Simulation summary

Within r2SCAN, AsKO₅Pu (C2/c, no. 15) is found to have an electron effective mass m* of 4.40 mₑ.
Within r2SCAN, FHMgO (Pnma, no. 62) is found to have an electron effective mass m* of 0.49 mₑ.
EuO₁₂P₄Rb₂ (I4̄, no. 82) was studied in r2SCAN, where its electron effective mass m* equals 0.52 mₑ.
Cl₅CuRbTl (C2/c, no. 15) was studied in r²SCAN+rVV10, where its electron effective mass m* equals 0.49 mₑ.
Li2Sr4Cd3P6 (Cmcm) was studied in r2SCAN, where its electron effective mass m* equals 0.67 mₑ.
Cd₂F₈Rh (C2/m, no. 12) was studied in r2SCAN, where its electron effective mass m* equals 11.00 mₑ.
Within r2SCAN, half-Heusler CoSnV (F4̄3m, no. 216) is found to have an electron effective mass m* of 0.59 mₑ.
Mg3MnTe4 (Pmn21) was studied in r²SCAN+rVV10, where its electron effective mass m* equals 6.30 mₑ.